Computed values

Formula; Symmetry; System; Method; Remark; Result; expt.
trigonal magnesium zinc oxide Mg2ZnO3; P-3m1; neutral O vacancy (VO) (next to 6 Mg), 24-atom supercell; r²SCAN; -; "average displacement of first-nearest-neighbor atoms away from the defect site 0.014 Å; maximum host-atom displacement 0.014 Å"; -
rhombohedral Ni-Au-In compound Ni3Au2In2; R-3m; (0001) surface plane, slab thickness = 13.3 Å; HSEsol; doubtful; E_vac − EF 4.4 eV; -
chalcopyrite cadmium germanium phosphide; -; Sn on the P site (SnP), on 1 of 16 sublattice sites; DD-r2SCANH; doubtful: the moment doesn't fit the electron count, so bands are partly filled on this k-mesh; "computed width of the largest electronic gap close to EF 0.473 eV; computed energy gap between occupied and unoccupied states 0.000 eV; total spin magnetic moment of the cell 0.500 μB; highest spin magnetic moment among all atomic sites 0.144 μB"; undoped CdGeP2 (I-42d): band gap 1.8 eV (0 K)
orthorhombic Ta-Nb-Cd compound TaNb5Cd4; Cmmm; -; PET-MAD-S 1.6 (machine-learned potential); -; compression modulus 105 GPa; -
monoclinic CaSrSi2N2; P2_1/m; -; N12; -; E_form -0.7 eV atom⁻¹; -
trigonal nickel gold tin antimonide NiAuSnSb; P3m1; (11-20) surface plane, slab thickness = 6.2 Å; GGA-PBEsol; -; mean density of states in a window of roughly ±0.2 eV centred on EF 0.690 states/eV per atom; -
hexagonal TiZrCSe; P6_3mc; neutral C vacancy (VC), 32-atom supercell; PBEsol+DMFT; -; "largest long-lived d-shell local moment in the paramagnetic state 0.174 μB; largest unscreened (instantaneous) d-shell local moment 1.579 μB"; -
tetragonal Hf-Mn-Ru compound Hf5Mn4Ru; P4/mmm; (110) surface plane, slab thickness = 8.9 Å; HSE; -; net magnetization 1.2 μB per atom; -